Relaxed structures from a DFT study of these cases:
- Pt on Si's site with added H near the interface of HfO2/SiO2 on Si0.75Ge0.25(001) strained to Si
- Pt on Si's site near the interface of HfO2/SiO2 on Si0.75Ge0.25(001) strained to Si

They can include metastable forms and reference structures, such as a clean host or a free molecule. Learned potentials proposed many of the starting structures, and made any amorphous part.

A periodic cell (Ge22H4Hf33O130PtSi99), relaxed in r2SCAN:
289
Lattice="10.8885 0 0 0 10.8885 0 1.0626 -0.3853 38.1647" pbc="T T T"
O 2.821 2.749 0.074
O 8.291 8.12 0.125
Si 4.027 3.845 0.221
Si 9.457 9.255 0.199
Si 1.573 1.733 0.321
Si 1.977 7.039 0.29
Si 4.048 9.373 0.274
Si 7.185 6.965 0.398
Si 7.48 1.785 0.481
Si 9.119 3.555 0.481
Ge 2.803 0.039 1.535
Si 0.221 8.117 1.493
Si 8.49 0.034 1.628
Si 5.651 2.751 1.6
Si 3.047 5.487 1.633
Ge 5.565 8.163 1.623
Ge 8.277 5.37 1.731
Ge 10.932 2.736 1.758
Si 4.268 1.355 2.933
Ge 1.533 4.192 2.988
Si 9.784 6.771 2.954
Si 1.494 9.502 2.96
Ge 6.996 9.596 2.961
Si 6.884 4.067 3.124
Si 4.311 6.786 3.1
Si 9.739 1.275 3.165
Ge 8.376 8.14 4.339
Si 5.588 0.018 4.366
Ge 2.902 2.715 4.35
Si 8.313 2.69 4.415
Si 0.175 5.487 4.426
Si 2.884 8.176 4.357
Si 5.62 5.447 4.503
Si 0.228 10.82 4.457
Si 6.95 1.342 5.748
Si 1.538 6.834 5.747
Si 1.552 1.344 5.789
Si 4.226 4.084 5.778
Si 9.699 4.075 5.759
Si 7.015 6.803 5.804
Si 4.257 9.519 5.753
Si 9.716 9.496 5.767
Si 2.931 0.012 7.141
Ge 8.326 -0.03 7.137
Ge 5.585 2.697 7.132
Si 11.047 2.706 7.139
Si 5.625 8.155 7.146
Ge 2.867 5.456 7.159
Si 8.39 5.46 7.155
Ge 11.043 8.127 7.17
Si 4.254 1.34 8.549
Si 9.701 1.34 8.527
Si 1.476 4.083 8.522
Ge 6.979 4.108 8.514
Si 4.28 6.793 8.54
Ge 1.544 9.547 8.54
Si 6.982 9.479 8.542
Si 9.698 6.781 8.601
Si 2.889 2.763 9.842
Si 5.655 -0.016 9.881
Si 11.014 -0.017 9.919
Ge 8.305 2.683 9.948
Si 5.605 5.427 9.938
Si 11.052 5.416 9.961
Si 8.326 8.147 9.959
Ge 2.936 8.152 9.963
Si 1.54 1.377 11.132
Si 4.315 3.965 11.281
Si 9.65 4.083 11.303
Si 1.552 6.763 11.328
Si 6.957 6.775 11.308
Si 4.354 9.549 11.28
Si 6.84 1.365 11.35
Si 9.656 9.541 11.354
Ge 2.988 0.137 12.513
Ge 11.052 2.658 12.545
Ge 8.255 5.389 12.748
Si 3.039 5.474 12.698
Si 11.066 8.147 12.715
Ge 5.687 8.19 12.742
Si 8.283 0.052 12.805
Pt 5.775 2.87 12.795
Si 1.648 9.595 13.847
Ge 1.557 4.091 13.87
Si 4.384 1.436 14.002
Si 9.764 1.353 14.086
Si 9.694 6.805 14.109
Si 4.266 6.904 14.186
Ge 7.042 9.549 14.33
Si 6.976 4.074 14.418
Si 2.685 2.548 15.205
Si 0.579 0.188 15.278
Si 10.961 5.23 15.268
Si 3.27 8.796 15.328
Si 8.793 2.998 15.44
Si 5.065 10.483 15.358
Si 5.858 5.824 15.549
O 1.676 1.343 15.663
Si 8.251 7.881 15.655
O 9.961 4.071 15.918
O 7 6.9 16.005
H 0.881 5.895 16.314
O 3.071 3.324 16.578
O 11.237 10.287 16.706
H 5.314 0.005 16.772
O 8.284 2.167 16.758
O 2.508 8.68 16.81
O 5.079 5.487 16.943
O 8.953 8.128 17.125
Si 1.312 9.388 17.677
O 6.504 3.589 17.993
Si 2.609 3.383 18.128
Si 7.879 2.751 18.211
O 10.07 5.938 18.156
O 1.09 3.989 18.259
Si 5.326 4.662 18.299
Si 9.825 7.528 18.364
O 11.259 8.275 18.379
O 2.691 1.895 18.728
O 9.229 3.52 18.726
O 3.851 4.193 18.818
Si 10.528 4.523 18.828
O 1.997 10.267 18.851
O 7.414 1.576 19.194
O 5.971 5.559 19.48
Si 2.089 0.762 19.69
O 9.034 7.754 19.792
O 0.586 1.28 20.055
O 6.673 10.097 20.154
Si 7.538 0.569 20.438
O 10.759 4.788 20.397
O 9.139 0.281 20.581
O 2.951 0.588 21.041
Si 6.398 5.189 20.997
Si 10.402 1.045 21.215
O 7.842 4.539 21.276
Si 9.211 8.002 21.389
Hf 6.007 8.816 21.479
O 5.294 4.154 21.62
O 6.388 6.67 21.683
O 10.377 8.968 21.75
O 7.105 1.209 21.846
O 3.264 5.762 21.828
Hf 9.739 4.478 21.994
O 4.156 8.238 22.046
O 10.045 2.43 22.059
O 9.335 6.594 22.247
O 7.867 8.581 22.212
O 2.856 3.147 22.338
O 1.557 7.702 22.314
Si 3.894 4.37 22.363
O 11.046 0.289 22.499
Si 3.021 7.19 22.533
O 5.397 10.285 22.748
Hf 3.16 1.039 22.957
O 11.304 4.822 23.316
Hf 0.701 9.239 23.289
Hf 7.592 6.643 23.497
O 2.591 9.961 23.453
Hf 6.586 0.849 23.722
O 4.911 1.963 23.759
O 1.597 1.814 23.901
O 3.843 4.607 24.019
O 6.479 5.016 23.984
Hf 10.441 1.542 24.119
O 8.87 4.871 24.116
O 8.417 1.988 24.18
O 3.353 7.212 24.209
O 5.888 7.621 24.207
Hf 1.853 3.828 24.343
Hf 4.443 9.195 24.293
O 11.47 7.83 24.823
Hf 10.436 6.036 24.901
O 10.637 10.602 24.894
O 8.736 7.457 24.955
Hf 5.047 5.928 25.147
O 6.225 10.143 25.065
O 3.723 0.337 25.224
Hf 7.512 3.612 25.175
O 11.004 3.074 25.422
O 1.384 5.481 25.637
O 6.589 1.67 25.723
Hf 4.549 2.2 25.894
O 2.722 3.008 26.066
O 5.595 4.013 26.09
Hf 2.161 7.317 26.173
O 3.72 8.772 26.196
O 6.704 6.269 26.487
O 3.765 6.023 26.67
O 8.604 9.766 26.69
O 9.791 5.99 26.773
Hf 6.819 -0.253 26.931
Hf 8.299 7.583 26.949
Hf 10.524 10.417 26.949
O 1.457 0.771 27.008
O 1.281 9.115 27.031
O 8 3.754 27.069
Hf 3.021 10.471 27.068
O 9.925 1.449 27.194
Hf 0.937 2.709 27.318
O 4.696 0.88 27.519
O 6.497 8.804 27.721
Hf 6.509 4.907 28.05
O 1.948 6.899 28.234
O 9.972 7.937 28.187
O 7.27 1.123 28.362
O 10.391 3.907 28.364
Hf 8.877 2.489 28.539
O 2.239 3.782 28.479
O 4.904 3.652 28.602
Hf 3.376 5.462 28.65
O 8.021 6.164 28.71
Hf 9.952 5.846 28.913
O 5.222 6.373 29.009
O 2.767 9.715 29.03
O 10.618 10.327 29.032
Hf 0.831 8.504 29.139
Hf 5.597 1.872 29.363
O 0.919 1.857 29.504
Hf 5.76 8.312 29.548
O 7.294 3.459 29.563
O 5.41 10.47 29.819
O 3.727 1.497 30.054
O 11.068 6.925 30.275
O 9.275 1.874 30.435
Hf 2.352 2.956 30.357
O 2.905 5.099 30.538
O 7.375 8.181 30.525
Hf 10.894 0.479 30.743
Hf 3.609 10.352 30.679
O 9.527 4.658 30.892
O 4.396 8.456 31.047
O 0.906 9.35 31.047
O 5.841 2.496 31.396
Hf 7.921 3.232 31.552
O 1.94 0.844 31.754
O 1.043 3.677 31.804
Si 10.565 4.491 32.109
Si 7.699 8.387 32.094
O 3.487 3.364 32.229
O 7.06 4.917 32.222
Hf 11.151 7.855 32.298
O 9.869 0.078 32.43
O 2.379 7.2 32.415
O 9.159 7.825 32.363
O 7.449 9.936 32.457
Hf 2.5 5.171 32.61
Si 4.82 2.587 32.669
O 7.792 1.689 32.781
O 11.221 5.799 32.781
O 6.485 7.577 32.911
O 3.202 9.823 32.856
O 4.252 1.101 33.037
Si 8.394 0.229 33.07
Si 2.738 0.461 33.143
O 4.708 5.928 33.089
Hf 4.04 7.936 33.117
O 9.739 3.57 33.204
Si 6.357 5.922 33.238
O 5.425 3.307 34.002
O 11.181 8.707 34.09
O 1.906 0.763 34.456
O 2.423 5.167 34.572
O 8.244 0.04 34.693
O 7.165 5.817 34.652
Si 9.957 3.413 34.866
O 3.399 7.581 34.973
O 11.485 2.866 35.203
O 8.766 2.483 35.404
O 9.618 4.892 35.41
O 9.239 7.447 35.392
O 3.466 2.523 35.475
Si 5.093 2.778 35.526
Si 10.738 8.115 35.517
Si 1.933 1.944 35.577
Si 8.469 6.038 35.607
Si 2.42 6.418 35.593
Si 7.783 1.215 35.7
O 6.17 1.543 35.655
O 11.801 6.95 35.874
O 5.425 3.767 36.781
O 10.794 9.186 36.769
O 1.832 1.25 37.037
O 2.822 5.836 37.061
O 7.851 5.956 37.107
O 8.102 0.745 37.203
H 5.762 9.561 37.231
H 10.679 3.609 37.329
O 3.995 7.89 37.966

A periodic cell (Ge22H4Hf33O130PtSi99, charge +1, net moment 1 μB), relaxed in r2SCAN:
289
Lattice="10.8885 0 0 0 10.8885 0 1.0626 -0.3853 38.1647" pbc="T T T"
O 2.855 2.798 0.1
O 8.328 8.163 0.148
Si 4.063 3.896 0.203
Si 9.491 9.3 0.181
Si 1.607 1.781 0.318
Si 2.017 7.087 0.275
Si 4.091 9.423 0.264
Si 7.223 7.005 0.389
Si 7.52 1.834 0.468
Si 9.166 3.605 0.469
Ge 2.85 0.089 1.543
Si 0.266 8.175 1.491
Si 8.535 0.087 1.628
Si 5.699 2.815 1.597
Si 3.089 5.54 1.633
Ge 5.608 8.215 1.629
Ge 8.327 5.416 1.734
Ge 0.081 2.79 1.769
Si 4.319 1.419 2.92
Si 9.831 6.825 2.944
Ge 1.579 4.247 2.983
Si 1.536 9.556 2.963
Ge 7.04 9.65 2.955
Si 6.933 4.125 3.131
Si 4.351 6.841 3.101
Si 9.781 1.326 3.171
Ge 8.427 8.197 4.347
Si 5.639 0.087 4.369
Si 8.362 2.747 4.428
Ge 2.956 2.773 4.359
Si 0.22 5.541 4.432
Si 2.929 8.235 4.366
Si 0.278 -0.01 4.468
Si 5.669 5.512 4.512
Si 1.585 6.887 5.749
Si 4.301 9.599 5.745
Si 1.606 1.404 5.796
Si 7.005 1.399 5.758
Si 4.281 4.144 5.782
Si 9.754 4.13 5.769
Si 7.061 6.873 5.815
Si 9.765 9.553 5.774
Ge 5.634 2.751 7.149
Si 5.68 8.264 7.147
Ge 8.393 0.038 7.158
Si 2.979 0.072 7.163
Si 0.23 2.771 7.155
Ge 2.924 5.519 7.168
Si 8.435 5.511 7.162
Ge 0.202 8.179 7.183
Si 9.779 1.406 8.543
Si 1.557 4.138 8.549
Ge 7.028 4.16 8.522
Si 4.331 6.904 8.505
Si 4.304 1.399 8.574
Si 9.74 6.83 8.605
Ge 1.587 9.601 8.553
Si 7.035 9.577 8.575
Si 5.696 0.074 9.947
Si 2.98 2.829 9.895
Si 5.66 5.559 9.881
Si 11.087 0.048 9.959
Ge 8.363 2.724 9.957
Si 11.108 5.47 9.962
Ge 2.983 8.212 9.981
Si 8.381 8.215 9.963
Si 1.639 1.422 11.184
Si 4.446 4.145 11.257
Si 9.715 4.126 11.29
Si 1.594 6.809 11.337
Si 7.006 6.844 11.294
Si 4.406 9.592 11.312
Si 6.951 1.449 11.425
Si 9.705 9.585 11.367
Ge 3.091 0.182 12.609
Ge 11.067 2.653 12.565
Ge 8.298 5.428 12.718
Si 3.029 5.47 12.702
Si 11.127 8.206 12.715
Si 8.278 0.005 12.845
Pt 5.474 2.669 12.796
Ge 5.684 8.181 12.774
Ge 1.598 4.033 13.905
Si 1.702 9.625 13.902
Si 9.772 1.296 14.069
Si 6.887 3.979 14.118
Si 9.755 6.821 14.061
Si 4.222 6.879 14.183
Si 4.439 1.286 14.377
Ge 7.013 9.484 14.398
Si 10.915 5.178 15.229
Si 0.541 0.165 15.332
Si 2.64 2.469 15.316
Si 8.677 2.927 15.323
Si 5.808 5.697 15.448
Si 3.23 8.694 15.414
Si 8.254 7.765 15.627
Si 5.049 10.275 15.597
O 9.76 4.1 15.746
O 1.513 1.39 15.809
O 7.102 6.623 15.819
H 0.755 5.782 16.363
O 3.025 3.332 16.626
O 8.155 2.171 16.668
O 11.156 10.191 16.698
O 2.397 8.552 16.846
O 5.1 5.395 16.881
H 5.346 10.563 17.028
O 8.855 8.02 17.131
Si 1.229 9.321 17.704
O 6.452 3.531 18.037
Si 7.835 2.695 18.173
Si 2.57 3.378 18.178
O 10.004 5.881 18.171
O 1.043 3.963 18.273
Si 5.3 4.638 18.295
Si 9.737 7.463 18.391
O 11.157 8.239 18.418
O 9.206 3.442 18.655
O 2.67 1.889 18.769
O 3.814 4.217 18.827
Si 10.473 4.47 18.842
O 1.945 10.251 18.813
O 7.417 1.478 19.122
O 5.951 5.563 19.451
Si 2.044 0.73 19.692
O 8.946 7.706 19.807
O 11.427 1.241 20.045
O 6.638 10.049 20.141
Si 7.504 0.523 20.415
O 10.695 4.726 20.405
O 9.1 0.236 20.59
O 2.901 0.529 21.038
Si 6.373 5.173 20.973
Si 10.362 1.007 21.216
O 7.812 4.504 21.236
Si 9.166 7.971 21.401
Hf 5.975 8.783 21.482
O 5.264 4.141 21.589
O 6.371 6.645 21.674
O 10.349 8.927 21.731
O 7.05 1.192 21.803
O 3.228 5.732 21.823
Hf 9.685 4.437 22.015
O 4.126 8.205 22.036
O 10.009 2.394 22.055
O 7.834 8.562 22.231
O 2.837 3.113 22.318
Si 3.869 4.341 22.349
O 9.294 6.561 22.252
O 1.528 7.673 22.308
O 11.011 0.253 22.497
Si 2.991 7.161 22.529
O 5.361 10.263 22.738
Hf 3.131 1.007 22.95
O 11.271 4.794 23.31
Hf 0.67 9.208 23.281
Hf 7.559 6.624 23.508
O 2.559 9.93 23.451
Hf 6.558 0.83 23.696
O 4.884 1.939 23.742
O 1.569 1.79 23.887
O 3.82 4.575 24.007
O 6.449 4.989 23.977
Hf 10.415 1.515 24.12
O 8.839 4.845 24.116
O 8.389 1.964 24.162
O 3.325 7.184 24.204
O 5.855 7.599 24.202
Hf 1.825 3.805 24.331
Hf 4.414 9.174 24.29
O 11.443 7.806 24.818
Hf 10.412 6.012 24.897
O 10.616 10.578 24.894
O 8.715 7.437 24.953
Hf 5.015 5.9 25.142
O 6.199 10.128 25.05
O 3.694 0.316 25.211
Hf 7.48 3.586 25.173
O 10.981 3.05 25.416
O 1.361 5.457 25.628
O 6.561 1.651 25.704
Hf 4.521 2.181 25.876
O 2.696 2.989 26.057
O 5.566 3.991 26.09
Hf 2.135 7.296 26.168
O 3.694 8.752 26.19
O 6.682 6.251 26.478
O 3.74 6.004 26.668
O 8.582 9.752 26.682
O 9.772 5.975 26.771
Hf 6.798 -0.265 26.915
Hf 8.278 7.57 26.945
Hf 10.5 10.4 26.948
O 1.434 0.757 27.009
O 1.26 9.1 27.025
O 7.976 3.737 27.064
Hf 2.999 10.456 27.059
O 9.905 1.434 27.189
Hf 0.92 2.697 27.313
O 4.669 0.873 27.509
O 6.477 8.793 27.713
Hf 6.491 4.899 28.05
O 1.92 6.881 28.229
O 9.955 7.928 28.178
O 7.246 1.114 28.348
O 10.371 3.894 28.361
Hf 8.857 2.476 28.531
O 2.223 3.772 28.478
O 4.885 3.652 28.616
Hf 3.36 5.454 28.65
O 8.005 6.154 28.708
Hf 9.938 5.837 28.905
O 5.206 6.371 29.006
O 2.752 9.699 29.019
O 10.601 10.316 29.034
Hf 0.817 8.495 29.13
Hf 5.579 1.862 29.355
O 0.908 1.849 29.509
Hf 5.753 8.309 29.545
O 7.281 3.451 29.559
O 5.388 10.461 29.811
O 3.713 1.487 30.059
O 11.048 6.924 30.275
O 9.257 1.862 30.431
Hf 2.342 2.951 30.356
O 2.886 5.099 30.54
O 7.371 8.197 30.524
Hf 10.882 0.474 30.74
Hf 3.585 10.341 30.67
O 9.522 4.648 30.894
O 4.386 8.45 31.046
O 0.913 9.347 31.041
O 5.84 2.482 31.393
Hf 7.913 3.226 31.544
O 1.933 0.843 31.764
O 1.042 3.672 31.812
Si 10.563 4.489 32.108
Si 7.698 8.396 32.092
O 3.49 3.367 32.228
O 7.063 4.914 32.229
Hf 11.15 7.852 32.284
O 9.869 0.079 32.438
O 2.378 7.197 32.418
O 9.157 7.836 32.369
O 7.445 9.943 32.472
Hf 2.498 5.17 32.609
Si 4.82 2.586 32.664
O 7.795 1.699 32.799
O 11.219 5.799 32.779
O 6.486 7.579 32.907
O 3.204 9.825 32.859
Si 8.395 0.235 33.076
Si 2.739 0.462 33.146
O 4.25 1.11 33.059
O 4.712 5.929 33.099
Hf 4.044 7.938 33.104
O 9.745 3.574 33.214
Si 6.362 5.927 33.237
O 5.434 3.312 33.995
O 11.2 8.709 34.082
O 1.92 0.772 34.471
O 2.42 5.18 34.581
O 8.252 0.053 34.706
O 7.177 5.832 34.655
Si 9.969 3.428 34.867
O 3.407 7.6 34.974
O 11.496 2.88 35.217
O 8.783 2.502 35.427
O 9.631 4.907 35.42
O 9.255 7.467 35.403
O 3.481 2.545 35.494
Si 5.107 2.797 35.516
Si 10.757 8.132 35.507
Si 1.948 1.963 35.575
Si 8.484 6.056 35.599
Si 2.43 6.439 35.587
Si 7.796 1.235 35.703
O 6.184 1.566 35.676
O 11.816 6.973 35.901
O 5.444 3.802 36.768
O 10.813 9.22 36.755
O 1.856 1.284 37.052
O 2.853 5.872 37.065
O 7.877 5.989 37.113
O 8.118 0.772 37.216
H 5.806 9.613 37.225
H 10.747 3.678 37.334
O 4.042 7.935 37.969

A periodic cell (Ge22H4Hf33O130PtSi99, charge +1, net moment 1 μB), relaxed in r2SCAN:
289
Lattice="10.8885 0 0 0 10.8885 0 1.0626 -0.3853 38.1647" pbc="T T T"
O 2.825 2.755 0.099
O 8.299 8.124 0.15
Si 4.031 3.852 0.207
Si 9.462 9.261 0.185
Si 1.573 1.74 0.31
Si 1.983 7.041 0.272
Si 4.056 9.38 0.261
Si 7.192 6.965 0.386
Si 7.485 1.789 0.462
Si 9.127 3.56 0.466
Ge 2.809 0.042 1.536
Si 0.229 8.124 1.489
Si 8.495 0.042 1.624
Si 5.66 2.759 1.595
Si 3.05 5.492 1.632
Ge 5.571 8.168 1.624
Ge 8.285 5.369 1.732
Ge 10.931 2.742 1.763
Si 4.276 1.362 2.92
Si 9.793 6.774 2.94
Ge 7.002 9.602 2.95
Ge 1.538 4.198 2.978
Si 1.498 9.506 2.956
Si 6.889 4.07 3.121
Si 4.314 6.792 3.095
Si 9.74 1.279 3.164
Ge 8.383 8.144 4.341
Si 5.592 0.024 4.369
Ge 2.91 2.72 4.355
Si 8.315 2.695 4.418
Si 0.175 5.488 4.431
Si 2.886 8.181 4.359
Si 5.624 5.453 4.501
Si 0.232 10.825 4.456
Si 6.956 1.343 5.746
Si 1.545 6.834 5.744
Si 4.261 9.524 5.748
Si 1.556 1.348 5.785
Si 4.234 4.09 5.776
Si 9.701 4.076 5.758
Si 7.019 6.807 5.799
Si 9.724 9.499 5.764
Si 2.934 0.015 7.143
Ge 8.332 -0.029 7.141
Ge 5.591 2.7 7.138
Si 11.053 2.709 7.139
Si 5.63 8.161 7.147
Ge 2.872 5.458 7.166
Si 8.393 5.463 7.158
Ge 11.048 8.129 7.175
Si 4.258 1.34 8.549
Si 9.71 1.342 8.524
Si 1.481 4.082 8.526
Ge 6.985 4.111 8.513
Si 4.289 6.798 8.538
Ge 1.551 9.548 8.54
Si 6.987 9.479 8.543
Si 9.701 6.782 8.602
Si 2.894 2.762 9.845
Si 5.658 -0.014 9.883
Si 11.018 -0.017 9.925
Ge 8.315 2.683 9.948
Si 5.611 5.433 9.939
Si 11.056 5.419 9.965
Si 8.33 8.148 9.964
Ge 2.94 8.155 9.97
Si 1.549 1.372 11.133
Si 6.849 1.365 11.346
Si 4.324 3.969 11.283
Si 9.655 4.084 11.303
Si 1.556 6.763 11.333
Si 6.964 6.773 11.308
Si 4.366 9.546 11.282
Si 9.658 9.541 11.36
Ge 2.999 0.138 12.531
Ge 11.057 2.652 12.559
Si 3.042 5.472 12.704
Si 11.068 8.146 12.718
Si 8.281 0.046 12.809
Pt 5.773 2.859 12.795
Ge 8.251 5.378 12.763
Ge 5.693 8.186 12.758
Ge 1.559 4.09 13.875
Si 1.651 9.592 13.852
Si 4.392 1.434 14.033
Si 9.763 1.342 14.087
Si 9.696 6.802 14.112
Si 4.262 6.903 14.191
Ge 7.045 9.546 14.341
Si 6.959 4.063 14.429
Si 2.679 2.548 15.224
Si 0.577 0.18 15.29
Si 10.959 5.225 15.277
Si 3.267 8.793 15.342
Si 8.785 2.981 15.45
Si 5.069 10.477 15.381
Si 5.847 5.82 15.564
O 1.665 1.344 15.663
Si 8.256 7.874 15.667
O 9.947 4.066 15.899
O 7.005 6.887 15.991
H 0.879 5.885 16.324
O 3.062 3.331 16.585
O 11.234 10.273 16.706
H 5.332 -0.008 16.793
O 8.278 2.153 16.761
O 2.501 8.672 16.812
O 5.066 5.495 16.952
O 8.954 8.122 17.127
Si 1.308 9.38 17.69
O 6.508 3.601 17.965
Si 2.603 3.381 18.143
O 10.065 5.93 18.146
Si 7.872 2.75 18.217
O 1.085 3.989 18.258
Si 5.325 4.661 18.308
Si 9.821 7.518 18.375
O 11.256 8.264 18.381
O 2.687 1.889 18.723
O 9.229 3.514 18.714
O 3.852 4.187 18.822
Si 10.523 4.521 18.837
O 1.996 10.266 18.848
O 7.388 1.586 19.2
O 5.977 5.555 19.481
Si 2.087 0.76 19.698
O 9.026 7.746 19.792
O 0.584 1.278 20.052
O 6.667 10.096 20.15
Si 7.53 0.569 20.439
O 10.752 4.792 20.4
O 9.134 0.291 20.56
O 2.952 0.585 21.041
Si 6.399 5.189 21.003
Si 10.395 1.045 21.211
O 7.843 4.534 21.269
Si 9.207 8.002 21.392
Hf 6.003 8.819 21.484
O 5.293 4.154 21.618
O 6.391 6.671 21.681
O 10.38 8.967 21.733
O 7.106 1.204 21.849
O 3.262 5.76 21.824
Hf 9.734 4.478 22.004
O 4.153 8.235 22.038
O 10.041 2.432 22.052
O 9.331 6.595 22.248
O 7.866 8.586 22.213
O 2.857 3.143 22.334
O 1.555 7.7 22.308
Si 3.893 4.368 22.363
O 11.032 0.286 22.495
Si 3.019 7.189 22.529
O 5.389 10.289 22.749
Hf 3.161 1.038 22.962
O 11.303 4.823 23.314
Hf 0.697 9.237 23.283
O 2.585 9.959 23.449
Hf 7.589 6.648 23.501
Hf 6.583 0.848 23.726
O 4.911 1.966 23.761
O 1.593 1.812 23.895
O 3.841 4.606 24.018
O 6.477 5.018 23.981
Hf 10.437 1.54 24.117
O 8.868 4.871 24.112
O 8.414 1.99 24.178
O 3.35 7.212 24.205
O 5.884 7.624 24.203
Hf 1.85 3.827 24.341
Hf 4.437 9.195 24.293
O 11.468 7.829 24.818
Hf 10.435 6.036 24.901
O 10.635 10.601 24.891
O 8.736 7.458 24.955
Hf 5.044 5.929 25.144
O 6.219 10.142 25.065
O 3.718 0.338 25.219
Hf 7.509 3.613 25.173
O 11 3.074 25.418
O 1.382 5.479 25.637
O 6.587 1.67 25.724
Hf 4.547 2.203 25.894
O 2.718 3.008 26.063
O 5.592 4.014 26.088
Hf 2.158 7.317 26.169
O 3.716 8.772 26.194
O 6.701 6.269 26.484
O 3.762 6.024 26.669
O 8.601 9.765 26.689
O 9.788 5.988 26.772
Hf 6.816 -0.255 26.93
Hf 8.296 7.583 26.948
Hf 10.52 10.418 26.944
O 1.452 0.772 27.007
O 1.276 9.115 27.028
O 7.997 3.753 27.069
Hf 3.017 10.473 27.063
O 9.921 1.45 27.19
Hf 0.932 2.711 27.312
O 4.69 0.88 27.517
O 6.496 8.801 27.72
Hf 6.505 4.908 28.047
O 1.941 6.897 28.231
O 9.968 7.935 28.186
O 7.266 1.12 28.362
O 10.387 3.905 28.365
Hf 8.872 2.488 28.534
O 2.235 3.78 28.478
O 4.899 3.65 28.599
Hf 3.37 5.462 28.645
O 8.017 6.161 28.709
Hf 9.948 5.845 28.908
O 5.217 6.372 29.008
O 2.762 9.711 29.024
O 10.614 10.326 29.029
Hf 0.828 8.504 29.132
Hf 5.592 1.871 29.357
O 0.916 1.856 29.506
Hf 5.759 8.309 29.545
O 7.288 3.457 29.561
O 5.402 10.463 29.814
O 3.724 1.493 30.058
O 11.062 6.927 30.277
O 9.269 1.872 30.435
Hf 2.349 2.954 30.352
O 2.902 5.101 30.537
O 7.374 8.182 30.525
Hf 10.89 0.479 30.737
Hf 3.602 10.347 30.672
O 9.522 4.655 30.895
O 4.393 8.451 31.048
O 0.909 9.351 31.043
O 5.841 2.49 31.395
Hf 7.917 3.228 31.545
O 1.938 0.844 31.757
O 1.043 3.678 31.803
Si 10.563 4.491 32.107
Si 7.696 8.39 32.092
O 3.487 3.365 32.228
O 7.061 4.914 32.225
Hf 11.148 7.853 32.284
O 9.868 0.076 32.431
O 2.376 7.2 32.416
O 9.156 7.831 32.372
O 7.443 9.94 32.458
Hf 2.498 5.171 32.6
Si 4.818 2.587 32.663
O 7.794 1.695 32.793
O 11.217 5.799 32.781
O 6.484 7.577 32.912
O 3.205 9.823 32.859
Si 8.393 0.23 33.065
Si 2.738 0.46 33.141
O 4.25 1.107 33.053
O 4.707 5.927 33.091
Hf 4.04 7.937 33.106
O 9.744 3.568 33.208
Si 6.355 5.924 33.233
O 5.424 3.309 33.999
O 11.19 8.701 34.087
O 1.909 0.763 34.46
O 2.417 5.163 34.57
O 8.246 0.039 34.692
O 7.164 5.819 34.653
Si 9.959 3.414 34.862
O 3.401 7.582 34.975
O 11.485 2.869 35.215
O 8.773 2.485 35.42
O 9.619 4.89 35.418
O 9.243 7.447 35.403
O 3.468 2.525 35.493
Si 5.094 2.779 35.515
Si 10.745 8.112 35.507
Si 1.934 1.948 35.569
Si 8.471 6.037 35.596
Si 2.421 6.419 35.58
Si 7.785 1.217 35.69
O 6.173 1.548 35.663
O 11.807 6.955 35.893
O 5.425 3.771 36.778
O 10.793 9.19 36.764
O 1.831 1.257 37.04
O 2.831 5.834 37.055
O 7.855 5.959 37.106
O 8.098 0.741 37.2
H 5.77 9.568 37.221
H 10.707 3.631 37.329
O 4.005 7.893 37.972
